PBE run on Mg3Sn (P63/mmc), (0001) surface, 10.4 Å film (remark: doubtful: it includes the strain energy of another functional's geometry) finished: surface energy = 0.51 J/m²
PBE run on SrAl₂Si₂(11-20) slab (P-3m1), film thickness 4.2 Å (remark: doubtful: it includes the strain energy of another functional's geometry) finished: surface energy = 0.86 J/m²
optB86b-vdW run on BeZnO2 (P3m1), (11-20) surface, 8.9 Å film (remark: doubtful: it includes the strain energy of another functional's geometry) finished: surface energy = 0.81 J/m²
PBEsol run on rutile GeO2 (P42/mnm), (001) surface, 5.8 Å film (remark: doubtful) finished: surface energy = 1.48 J/m²
r²SCAN run on zinc-blende HgSe (F-43m), (110) surface, 13.0 Å film finished: surface energy = 0.17 J/m²
PBEsol run on rutile chromium(IV) oxide(100) slab, film thickness 11.0 Å finished: surface energy = 1.14 J/m²
PBE run on TiHfCN(11-20) slab (R3m), film thickness 4.7 Å (remark: doubtful: it includes the strain energy of another functional's geometry) finished: surface energy = 3.29 J/m²
PET-MAD-S 1.6 (machine-learned potential) run on LiCdSn(11-20) slab (P6₃/mmc), film thickness 9.6 Å finished: surface energy = 0.53 J/m²